Simulation summary

| Compound | System | Method | Remark | Ground-state q$_{Bader}$(N) [e] | Highest minus lowest initial-state N 1s core-level shift (CLS) among like atoms [eV] |
|---|---|---|---|---|---|
| silanol-terminated SiO$_2$ (α-cristobalite, (101) face) with 4.9 single ≡Si–OH sites per nm² | N atom (in C4H12N2Sb; bonded to 2 C and Sb; one of 2 alike) of the adsorbed product of the step O-H* + Sb(NMe2)3 → O-Sb(NMe2)2* + HNMe2, adsorbed at an areal density of 0.61/nm² | r²SCAN on r²SCAN+rVV10 geometries | the product may have lower forms | -1.32 | 0.21 |